formula	symmetry	functional	remark	formation energy [eV per atom]	experiment
rhombohedral TiSn3S8	R-3m	GGA-PBE	doubtful: it includes the strain energy of another functional's geometry	-0.6	-
monoclinic Sc4TiN4P	Cm	MACE-MPA-0 (machine-learned potential)	-	-1.7	-
Hf2Co3Pt3B2	P4mm	MACE-MPA-0 (machine-learned potential)	-	-0.5	-
MgIr6Ga6	P6/mmm	GGA-PBEsol	-	-0.3	-
trigonal HgZnO2	P3m1	GGA-PBEsol	-	-0.8	-
orthorhombic MoPN3	Amm2	PET-OMAD-S (machine-learned potential)	-	-0.4	-
rhombohedral In6P5As	R3	SevenNet-0 (machine-learned potential)	-	-0.2	-
SnSSe	I212121	GGA-PBE	-	-0.3	-
TaNbP2	Imm2	PET-OMAD-S (machine-learned potential)	-	-1.1	-
orthorhombic HgPb3STe3	Pmm2	DFT-LDA	-	-0.3	-
CaZrO2I2	P4mm	GGA-PBE	doubtful: it includes the strain energy of another functional's geometry	-2.4	-
rhombohedral CaTiO3 (calcium titanate)	R3m	GGA-PBEsol	-	-3.2	CaTiO3 (perovskite, Pnma): formation enthalpy -1658.5 kJ/mol (298 K)
cubic Sr2PbZrO6	Fm-3m	GGA-PBEsol	-	-2.5	-
WMo3Se8	Imm2	optB88-vdW	-	-0.6	-
monoclinic SnSi7C8	Pm	PET-OMAD-S+D3(BJ) (machine-learned potential)	-	-0.1	-
AgNiMnO4	Imma	PBE+U	-	-1.2	-
tetragonal Sc2O2Se	I4/mmm	DFT-LDA	-	-3.2	-
trigonal B6AsSb5	P3m1	PET-OMat-S (machine-learned potential)	-	0.3	-
Y3AlO6	R3	SevenNet-0 (machine-learned potential)	-	-3.3	-
cubic Cs3Bi (cesium bismuthide)	Fm-3m	r2SCAN+D4	doubtful: it includes the strain energy of another functional's geometry	-0.5	-
tetragonal ZrTaC2	P4/mmm	GGA-PBEsol	-	-0.8	-
monoclinic Ge3Si	P2_1/m	optB86b-vdW	doubtful: it includes the strain energy of another functional's geometry	0.0	-
monoclinic Pb7S5Te2	C2/m	r2SCAN+rVV10	doubtful: it includes the strain energy of another functional's geometry	-0.6	-
monoclinic SnReS4	P2/m	r²SCAN	doubtful: it includes the strain energy of another functional's geometry	-0.3	-
cubic Ba2NiMoSe6	Fm-3m	GGA-PBE	doubtful: it includes the strain energy of another functional's geometry	-0.9	-
trigonal AuCuSn2	P-3m1	GGA-PBE	-	0.0	-
trigonal TaSn2S4Se2	P3m1	GGA-PBEsol	doubtful: it includes the strain energy of another functional's geometry	-0.5	-
W5GeSi9	Imm2	GGA-PBE	doubtful: it includes the strain energy of another functional's geometry	-0.3	-
trigonal InGa3Sb3As	P3m1	GGA-PBEsol	-	-0.1	-
hexagonal LiAuS	P6_3/mmc	GGA-PBEsol	-	-0.5	-
tetragonal Sr2HfSnO6	P4/mmm	DFT-LDA	-	-3.2	-
hexagonal NiCu3	P-6m2	r²SCAN	doubtful: it includes the strain energy of another functional's geometry	0.0	-